Calculations on the C_O defect in In₂O(PO₄) (space group No. 2) (site 2i at 0.21 0.18 0.71) with r2SCAN with HSE06 band edges yield a ZPL position for hole capture by a center of charge -2 of 2.34 eV, a Franck–Condon relaxation energy on hole trapping by the -2 charge state of 1.16 eV, an average phonon energy for hole capture in charge state -2 of 42 meV, a lower-bound Huang-Rhys factor for capture of a hole by the defect with charge -2 of 27.5, a classical barrier for nonradiative hole capture in charge state -2 of 0.30 eV and an Eem (radiative h⁺ capture, initial charge -2) of 1.18 eV.
Calculations on the Co_Mg defect in Mg₃WN₄ (space group No. 31) (site 4b at 0.25 0.33 0.5, in the growth that favours it most) with r2SCAN with HSE06 band edges yield an E_form (EF at midgap) of 1.68 eV.
Calculations on a random alloy of Cu0.25Ag0.75CrSe2 (space group R3m) with r2SCAN yield a formation enthalpy of -0.6 eV atom⁻¹.
With r2SCAN, we obtain for a self-localized electron in TaRuSb (space group No. 216) (remark: no self-trapped carrier was found) a trapping energy E_trap of 0.00 eV.
With r2SCAN, we obtain for the (110) surface plane of Sc₅Ag₄In (space group No. 123) (Sc₅Ag₄In termination above Sc₅Ag₄In) an electron work function of 3.7 eV.
Calculations on V_O–N_O in c-indium oxide with PBE0 (remark: the host may rearrange around N_O–v_O(+4)) yield a (4+/1+) CTL above the VBM of 1.35 eV.
With HSE06, we obtain for the (110) surface plane of AgZn₂AlS₄ (space group No. 121) (S termination above 2 Zn, from the bulk band edges) a conduction band minimum below the vacuum level of 3.8 eV.
With HSE06, we obtain for a substitutionally disordered alloy of CuGaSe₀.₂₀₈Te₁.₇₉₂ (space group No. 122) a calculated Eg of 1.3 eV.
Calculations on interstitial Ta in sulvanite-type Cu3TaS4 (space group P-43m) with HSE06 yield a (3+/2+) CTL above the VBM of 0.13 eV, a (3+/2+) CTL below the CBM of 2.79 eV, a (2+/1+) CTL above the VBM of 0.89 eV, a (2+/1+) CTL below the CBM of 2.03 eV, a (1+/0) CTL above the VBM of 2.03 eV and a (1+/0) CTL below the CBM of 0.89 eV.
Calculations on the (101̄1) surface plane of Ba₂MnB₆O₁₂ (space group No. 148) (O termination above O, from the bulk band edges) with r2SCAN+U yield a conduction band minimum below the vacuum level of 1.3 eV.
With r2SCAN, we obtain for alpha-MnSe (space group Fm-3m) a magnetization M of 0.0 μ_B/atom.
With r2SCAN with HSE06 band edges, we obtain for Cl on O's site in Bi3ScO6 (space group R-3) (site 18f at 0.05 0.2 0.39, in the growth that favours it most) an E_form (EF at midgap) of 1.69 eV.
Calculations on the (010) surface plane of wurtz-stannite Li₂CdSiS₄ (Li₂S₂ termination above S) with r2SCAN yield a half the trace of the surface stress tensor (tensile positive) of 0.2 N/m.
With r2SCAN with HSE06 band edges, we obtain for the V_Pt defect in Ta₂RuPtSn₂ (space group No. 122) (in the growth that favours it most) (remark: further charges may be stable) a formation energy E_f of the defect with charge +2 for a Fermi level at the top of the valence band of 3.12 eV, a formation energy E_f of the defect with charge 0 for a Fermi level at the top of the valence band of 2.74 eV, a formation energy E_f of the defect with charge -3 for a Fermi level at the top of the valence band of 7.21 eV and a formation energy E_f of the defect with charge -4 for a Fermi level at the top of the valence band of 8.95 eV.
Calculations on the (001) surface plane of BaPdAuIn₂ (space group No. 129) (a half layer of Ba termination above In) with r2SCAN yield an electron work function of 2.2 eV.
With r2SCAN, we obtain for a substitutionally disordered alloy of Sc₀.₂₅Y₀.₇₅Ni₄As₂ (space group No. 136) a ⟨dNN(Y–Ni)⟩ of 3.16 Å, a ⟨dNN(Y–As)⟩ of 2.90 Å, a ⟨dNN(Sc–Ni)⟩ of 3.16 Å and a ⟨dNN(Sc–As)⟩ of 2.84 Å.
Calculations on the (010) surface of PuTcB4 (space group Pbam) (ending in 2 B over Pu) with r2SCAN yield a specific surface energy of 2.6 J/m².
Calculations on the (101̄7) surface plane of GeSbTe₃ (space group No. 148) (a half layer of Te termination above Te (out of SbTe), Ge, Sb (out of SbTe), Te, a half layer of Te and Te) with r2SCAN+rVV10 yield a calculated energy gap at the surface of 0.35 eV.
With r2SCAN, we obtain for the (110) surface plane of LaRu₄P₁₂ (space group No. 204) (2 P termination above Ru₂P₂ and, on the other side, P termination above 2 P) an average surface formation energy of 1.57 J/m² and a mean tensile surface stress averaged over in-plane directions of -0.3 N/m.
Calculations on the (112̄0) surface plane of hexagonal strontium nickelate (space group No. 194) (O termination above SrNiO) with r2SCAN+U yield a specific surface energy of 1.1 J/m².
Calculations on the Al_Si defect in Mg₂Si₂AsP₃ (space group No. 5) (in the growth that favours it most) with r2SCAN with HSE06 band edges yield an E_form (EF at midgap) of 0.73 eV.
Calculations on the (110) surface plane of ullmannite-type BiIrSe (a half layer of Se termination above Ir) with r2SCAN yield an out-of-plane displacement of outer selenium atoms (positive away from the slab centre) of -0.16 Å.
With r2SCAN+rVV10, we obtain for the (100) surface plane of C₇H₉BrCuN (space group No. 15) (Cu termination above H) a half the trace of the surface stress tensor (tensile positive) of 0.0 N/m.
With PBE0, we obtain for Al on Hf's site next to Si on Hf's site in HfZrO4 (space group Pc) (an ordered alloy) (remark: the host may rearrange around Al_Hf–Si_Hf(+1)) a (1+/0) CTL above the VBM of 1.14 eV.
With r2SCAN, we obtain for the (101̄2) surface plane of CaCuP (space group No. 194) (CuP termination above 2 Ca) a specific surface energy of 1.0 J/m².
With r2SCAN, we obtain for the (101) surface plane of lithium cuprate (space group No. 71) (Li termination above O, from the bulk band edges) a VBM depth below vacuum of 4.7 eV.
Calculations on the Li_Zn defect in Cd₃ZnO₄ (space group No. 31) with HSE06 yield a (1+/1-) CTL above the VBM of 0.30 eV and a (1+/1-) CTL below the CBM of 1.00 eV.
With r2SCAN with HSE06 band edges, we obtain for Ni on Ge's site in CdGeAsP (space group Cc) a full width at half maximum of the emission band at 300 K for hole capture at charge -2 of 0.20 eV.
With HSE06, we obtain for the F_O defect in BaZn(CO₃)F₂ (space group No. 176) (remark: further charges may be stable) a (1+/1-) CTL above the VBM of 4.24 eV and a (1+/1-) CTL below the CBM of 2.91 eV.
With r2SCAN with HSE06 band edges, we obtain for the Osᵢ defect in LiMg₄Os₂H₁₃ (space group No. 194) (in equilibrium with the phases into which the crystal would decompose) an E_form (EF at midgap) of 3.08 eV.
Calculations on the (001) surface plane of BeSnSb₂ (space group No. 122) (a half layer of Sb termination above BeSn, from the bulk band edges) with HSE06 yield a VBM depth below vacuum of 4.9 eV.
Calculations on interstitial Zr in ZrOTe (space group P4/nmm) with HSE06 yield a (3+/2+) CTL above the VBM of 0.48 eV and a (3+/2+) CTL below the CBM of 0.81 eV.